formula; space group; system; functional; remark; result
β-gallium oxide; -; defect pair of a lithium atom occupying a gallium lattice site and a vacant oxygen site, charge +2, spin 1, on the Ga site with 4 O at a mean 1.84 Å and the O site with 3 Ga at a mean 1.91 Å, about Cs symmetry, nucleus: O with 1 Li at 1.84 Å and 2 Ga at 1.89 to 2.02 Å, with the most spin, mean of 2 alike; DD-PBE0 on HSE06 geometries; -; "a_iso(¹⁷O) -29.6 MHz; anisotropic part b of the ¹⁷O hyperfine interaction (A∥ = a_iso + 2b) -62.3 MHz; eQV_zz/h at the ¹⁷O nucleus -12.3 MHz; integrated spin magnetization in the atom's Voronoi volume 0.812 electrons"
amorphous 3:1:2 indium-gallium-zinc oxide; -; "O atom (bonded to 1 Ga and 3 Zn; 2.65 Å from the defect) at an O vacancy (charge +2; the missing O was bonded to 1 In, 2 Ga and 1 Zn; nearest metals Zn at 2.2 Å, Ga at 2.3 Å, Ga at 2.4 Å, In at 2.5 Å and Zn at 3.4 Å)"; DFT-r2SCAN; "such values missed their lab check; a learned potential made the glass"; "¹⁷O NMR quadrupolar coupling parameter C_Q -3.73 MHz; η (EFG) 0.39"
gaseous Zr((CH3)3CNH)F3; -; -; ωB97X-D3(BJ); -; μ_tot 3.39 D
ordered Hf₀.₅Zr₀.₅O₂; Pc; defect pair of a fluorine atom occupying an oxygen lattice site and a lanthanum atom occupying a hafnium lattice site, polar orthorhombic phase, Hf and Zr in alternate (001) planes, charge +1, spin 1/2, on the O site with 1 Hf and 2 Zr at a mean 2.11 Å, about C1 symmetry, nucleus: Zr with 7 O at 2.01 to 2.35 Å, 2.11 Å from the atom with the most spin; r2SCAN on HSE06 geometries; "a lower, rearranged state exists; the isotropic part lacks core polarization; in a test radical the isotropic part was over 25% off the all-electron value"; ⁹¹Zr anisotropic hyperfine coupling constant b (A∥ = a + 2b) 0.79 MHz
the reaction C2H4* → 2 CH2* on Al/Ru-terminated RuAl(110); -; -; harmonic transition-state theory on optB88-vdW//rev-vdW-DF2; the same calculation in rev-vdW-DF2 missed its lab check on barriers; "log10 k_fwd (s⁻¹) at 200 °C 0.8; log10 k_fwd (s⁻¹) at 300 °C 3.0; log10 k_fwd (s⁻¹) at 400 °C 4.5; log10(k_rev/s⁻¹) at 300 °C, per site at unit coverages 4.5; common logarithm of the reaction probability per molecule striking the surface from the gas at 300 °C -2.8"
a Si dangling bond (backed by one Ge, one O and one Si) near the interface of HfO2/SiO2 on Si0.75Ge0.25(001) strained to Si; -; 0.6 Å into the Si0.75Ge0.25 from interface 1, the upper (001) face of Si0.75Ge0.25 against SiO2, total charge 0, reaction: Si• + HF → Si-F + H; HISS; "one path at one site in one model; an end point may not be fully relaxed; not checked against measurements"; energy of the separated products relative to the separated reactants -0.14 eV
amorphous 1:1:4 indium-gallium-zinc oxide; -; "O atom (bonded to 1 In and 3 Zn; 2.84 Å from the defect) at an O vacancy with one H 4.2 Å away (charge -1; as H on metal; the missing O was bonded to 1 In and 3 Zn; the metals nearest to the vacant site are Ga at 1.5 Å, In at 1.8 Å, Zn at 2.5 Å, Zn at 2.6 Å and Zn at 3.3 Å)"; LAK on r2SCAN geometries; "such values missed their lab check; a learned potential made the glass; metals trap two of the electrons, and in HSE06 such forms are almost never as stable as charge +1"; ¹⁷O NMR quadrupolar coupling parameter C_Q -1.58 MHz
amorphous 1:3:6 indium-gallium-zinc oxide; -; "Zn atom (bonded to 4 O; 2.84 Å from the defect) at interstitial H (charge +1; as a hydroxyl; nearest metals Zn at 2.3 Å, Zn at 2.4 Å, Zn at 2.5 Å, Ga at 2.8 Å and Zn at 2.8 Å)"; DFT-r2SCAN; "not checked against measurements; a learned potential made the glass; without the cell's charged background, about 0.2 eV higher per unit of positive charge; with the core hole its sign may differ"; "Zn 1s binding energy shift without final-state effects, relative to the Zn average in the defect-free film -0.06 eV; initial-state Zn 1s core-level shift (CLS) from the same atom's binding energy in the pristine structure 0.24 eV"
clean Mo(110) surface; -; "C atom (bonded to H and 2 C, and to Mo of the surface; C-C 1.44 to 1.47 Å, C-surface Mo 2.17 Å; one of 3 alike) of intact adsorbed NiCp2, surface coverage 0.89 nm⁻²"; r2SCAN ΔSCF on r2SCAN+rVV10 geometries; "not checked against measurements; partly dissociated, with a bond stretched by over 18%; at best metastable, as a reacted form is lower"; "XPS chemical shift of C 1s vs. C bonded to 4 H in CH₄(g) (adsorbate-free surface work function added) -2.29 eV; carbon 1s chemical shift (initial-state part, relative to carbon bonded to 4 H in CH₄ vapour, after adding the work function of the surface without adsorbates) 1.93 eV; final-state (FS) term of the C 1s CLS (ref. C bound to 4 H in CH₄ gas, adsorbate-free surface WF added) -4.22 eV"
the reactant complex of the gas-phase protolysis Ru(MeCp)2 + HCOOH → Ru(HCOO)(MeCp) + MeCpH; -; "singlet; MeCpH: 1-methylcyclopentadiene"; ωB97X-D3(BJ); -; "r(H–C) for the bond made in the reaction 2.55 Å; Mayer bond order (MBO) of the H–C bond created during the reaction 0.00"
an O vacancy with added 2 H near the interface of monoclinic HfO2(001) on amorphous SiO2; -; 6.2 Å into the amorphous SiO2 from interface 1; DFT-r2SCAN; "one site in one model; not checked against measurements"; passivation reaction energy (negative if exothermic) exchanging atoms with H2 molecules (Fermi level at mid-gap of monoclinic HfO2) -0.50 eV
bare InP(110); -; "surface In atom (bonded to 2 P, and to F and Cl of the adsorbate; 0.7 Å below the adsorbate-free surface's top heavy atom) beside reacted ClF3 (split into Cl (on In and P), 2 × F (on In) and F (on P)), coverage 0.68 per nm²"; HSE06 ΔSCF on r2SCAN+rVV10 geometries; "its lab check passed, but had no case like this; its calibration, in a metal, may not carry over; other products may be lower"; In 3d5/2 core-level binding energy (CLBE, from the surface's pre-adsorption vacuum level, aligned to one measured peak) 449.90 eV
amorphous InGaZnO4 (cooled at 3 K/ps); -; "O atom (bonded to 1 In, 1 Ga and 2 Zn; 3.72 Å from the defect) at interstitial H (charge -1; as H on metal; nearest metals Ga at 1.8 Å, In at 1.9 Å, Ga at 2.6 Å, In at 2.8 Å and Zn at 3.5 Å)"; DFT-r2SCAN; "such values missed their lab check; a learned potential made the glass; usually not the lowest form at this charge; includes a lasting rearrangement of the glass"; "¹⁷O NMR quadrupolar coupling parameter C_Q 2.63 MHz; η (EFG) 0.68"
single Ir interstitial in amorphous SiOₓ, x = 1.5; -; charge state +1, EF at midgap, averaged over the lowest-energy site of each cell; PBEsol on r2SCAN geometries; "not checked against measurements; the glass is a bond-switching model; the glass settled further in some cells"; "E_sol vs. bulk Ir 1.68 eV; dissolution energy with respect to a free Ir atom -6.69 eV"
gas-phase dissociation FeCp(OH) → FeCp + OH; -; -; CCSD(T)//ωB97X-D3(BJ); "not checked against measurements; a ground state's spin is unsure"; bond dissociation energy D_0 4.57 eV
the aqueous cleavage of the Ge-O bond of Ge(GeH3)3-OGeH3 (a cluster model of germanium's native oxide) by HCl; -; 3 further explicit waters, etchant at 1 mol/L, its parts already together, an alternative to the lowest path found, direct path with no adduct; PBE0-D3(BJ)/SMD//B3LYP-D4; this method missed its lab check; activation free energy at 25 °C (largest rise from the reactants or any earlier minimum) 30.1 kJ/mol
t-phase Hf₀.₅Zr₀.₅O₂ (space group P42/nmc) with 12.5 cation% Sc and 6.25 cation% W; -; stress-free, Hf₁₃Zr₁₃Sc₄W₂O₆₄ SQS supercell, one configuration; r2SCAN+rVV10; the tetragonal cell is distorted, and is tetragonal only on average; "crystal density 7.855 g/cm³; effective polar phonon frequency 206 cm^-1"
hydroxylated wurtzite ZnO(0001), with 5.6 bridging OH per nm²; -; "C atom (in C4H12GaN2; bonded to 3 H and N; C-N 1.47 Å; one of 2 alike) of the adsorbed product of the step O-H* + Ga(NMe2)3 → O-Ga(NMe2)2* + HNMe2, coverage 0.92 per nm²"; PBEsol ΔSCF on r2SCAN+rVV10 geometries; "not checked against measurements; the slab has an unscreened polarization field; the product may have lower forms"; core-level C 1s binding-energy shift (relative to C bonded to 3 H and N in gaseous Ga(NMe2)3) -2.26 eV
3C-SiC; F-43m; Mo on Si's site, 3C polytype, charge 0, spin 1, about Td symmetry, nucleus: Si with 4 C at 1.88 to 1.89 Å, 6.17 Å from the atom with the most spin, mean of 12 alike; PBEsol on HSE06 geometries; -; integrated spin magnetization in the atom's Voronoi volume 0.002 electrons
ZrO2/SiO2 on Si(001); -; "O atom (bonded to 1 Si at 1.61 Å and 1 Zr at 2.05 Å with an angle of 95°; 2.1 Å from the defect's centre; 2.4 Å into the amorphous SiO2 from the SiO2/ZrO2 interface nearest the channel's upper face) at interstitial H (charge -1; 2.8 Å into the amorphous SiO2 from the Si/SiO2 interface at the channel's upper face) in a stack"; r2SCAN ΔSCF on HSE06 geometries; "atoms' shifts narrowly missed their lab check; one small model of the interface; atoms move off their sites"; O 1s core-level shift (CLS) referenced to the mean binding energy within the a-SiO₂ on the channel's upper side in the absence of the defect -2.27 eV
gaseous InHF2; -; name: difluorohydridoindium; binary-encounter-Bethe (BEB) theory on G0W0 levels//ωB97X-D3(BJ); not checked against measurements; "electron-impact ionization rate constant (Maxwellian EEDF, Te = 2 eV) 4e-17 m³/s; electron-impact ionization rate constant (Maxwellian EEDF, Te = 3 eV) 5.3e-16 m³/s; electron-impact ionization rate constant (Maxwellian EEDF, Te = 5 eV) 4.9e-15 m³/s; electron-impact ionization rate constant (Maxwellian EEDF, Te = 10 eV) 3.3e-14 m³/s"
amorphous In-Ga-Zn oxide (In:Ga:Zn = 2:3:1); -; "In atom (bonded to 6 O; 3.05 Å from the defect) at interstitial H (charge -1; as H on metal; nearest metals Ga at 1.6 Å, Ga at 2.3 Å, Ga at 2.5 Å, Ga at 2.7 Å and Ga at 3.0 Å)"; DFT-r2SCAN; "not checked against measurements; a learned potential made the glass; usually not the lowest form at this charge; without the cell's charged background, about 0.2 eV higher per unit of positive charge; with the core hole its sign may differ"; "In 1s binding energy shift without final-state effects, relative to the In average in the defect-free film 0.18 eV; initial-state In 1s core-level shift (CLS) from the same atom's binding energy in the pristine structure 0.04 eV"
monoclinic hafnium oxide; -; defect pair of an yttrium atom occupying a hafnium lattice site and a copper interstitial defect, charge -1, spin 1/2, about C1 symmetry, nucleus: Y with 7 O at 2.17 to 2.33 Å, part of the defect, 3.39 Å from the atom with the most spin; r2SCAN on HSE06 geometries; "hardly checked against measurements for such a metal; this charge is never the stable one; the isotropic part lacks core polarization"; "isotropic part of the ⁸⁹Y hyperfine tensor 0.00 MHz; axial component b of the ⁸⁹Y hyperfine tensor (where A∥ = a + 2b) -0.06 MHz"
amorphous 2:1:3 indium-gallium-zinc oxide; -; "O atom (bonded to 3 In and 1 Zn; 3.78 Å from the defect) at interstitial H (charge -1; as a hydroxyl; nearest metals Zn at 2.3 Å, Zn at 2.3 Å, Zn at 2.5 Å, Zn at 2.6 Å and Zn at 2.8 Å)"; LAK on r2SCAN geometries; "such values missed their lab check; a learned potential made the glass; metals trap two of the electrons, and in HSE06 such forms are almost never as stable as charge +1; includes a lasting rearrangement of the glass"; ¹⁷O NMR quadrupolar coupling parameter C_Q -2.19 MHz